At the r2SCAN meta-GGA level, AuScP₂ in P4/nmm shows a field gradient Vzz (Au) of 13.5 ×10²¹ V/m² and a field gradient's asymmetry (Au) of 0.00.
At the r2SCAN meta-GGA level, Co₂SmGe₂ in I4/mmm shows a Neel temperature without 4f moments of 142 K, a mean field temperature without 4f moments of 208 K, a magnon bandwidth of 217 meV, a fastest magnon speed of 89 km/s and a slowest magnon speed of 27 km/s.
According to r2SCAN with HSE06 band edges, a Ni-on-Si substitution in orthorhombic barium orthosilicate has a transition level below conduction band (-3/-4) of 0.28 eV.
At the r2SCAN meta-GGA level, the interface between VN and AlN (0001̄) shows an interface energy of 2.14 J/m².
According to DD-RSH-CAM, a Sb-on-Zr substitution in monoclinic zirconium dioxide in P2₁/c has a transition level above valence band (+1/-1) of 3.88 eV and a transition level below conduction band (+1/-1) of 2.43 eV.
At the r2SCAN with HSE06's shift level, amorphous Sb₀.₂₂Te₀.₅₉Se₀.₁₉ shows a calculated Tauc gap of 0.746 eV.
According to r2SCAN+rVV10 shifted to the HSE06 gap, C15H14N2 in Fdd2 has a Abbe number of 5.6.
According to r2SCAN meta-GGA, SrCuIrO6 in C2 has a field gradient Vzz (Ir) of 23.5 ×10²¹ V/m², a field gradient's asymmetry (Ir) of 0.33, a quadrupole coupling size (Ir) of 464 MHz and a highest NQR line (Ir) of 236 MHz.
At the r2SCAN with HSE06 band edges level, Nb on Zr's site in CaY2ZrO6 in R3 (in the growth that favours it most) shows a formation energy with Fermi level at valence band top (charge +1) of -3.77 eV, a formation energy with Fermi level at valence band top (charge 0) of 0.87 eV, a formation energy with Fermi level at valence band top (charge -1) of 5.97 eV, a formation energy with Fermi level at valence band top (charge -2) of 11.52 eV and a formation energy with Fermi level at valence band top (charge -3) of 18.02 eV.
According to r2SCAN+rVV10, AuNa₂Sb in Cmcm has a field gradient Vzz (Au) of -40.5 ×10²¹ V/m² and a field gradient's asymmetry (Au) of 0.57.
According to r2SCAN meta-GGA, InZnAu₂Sr in I4̄m2 has a field gradient Vzz (Au) of -15.4 ×10²¹ V/m² and a field gradient's asymmetry (Au) of 0.69.
At the r2SCAN meta-GGA level, RhPtCaO₆ in P3̄1c shows a spin wave stiffness of 161 meV Å² and an exchange stiffness of 1.7 pJ/m.
According to r2SCAN + spin-orbit coupling, PtRh₂V₃ in Imma has a magnetic anisotropy constant of 0.78 MJ/m³ and a magnetic anisotropy energy of 0.13 meV per magnetic atom.
According to r2SCAN with HSE06 band edges, a N-on-O substitution in gamma-calcium orthogermanate (Wyckoff 4c, x = 0.41, y = 0.25, z = 0.26, in the chemical potential limit that most favors the defect) has a formation energy with Fermi level at valence band top (charge +3) of -0.71 eV and a formation energy with Fermi level at valence band top (charge +2) of 0.13 eV.
According to r2SCAN meta-GGA, Mo₂NdTlO₈ in P4/nnc (calculated at 300 K) has a four phonon percent of heat carrying phonons scattering of 15.
At the r2SCAN + spin-orbit coupling level, ordered Sr₀.₅Ca₁.₅Si in Pmc2₁ (remark: The undoped crystal's own electrons and holes change the coefficient by 10 μV/K or more up to 10¹⁸ per cm³ at 600 K and up to 10¹⁹ at 900 K, and the second set's often at heavier doping and lower temperature too. Those values, of which some even have their sign reversed, hang on the gap, and on giving electrons and holes the same relaxation time. r2SCAN usually makes a gap too narrow. HSE06 gives these bands a gap of 0.81 eV) shows a undoped carriers of each sign (300 K) of 5.7e+13 per cm³.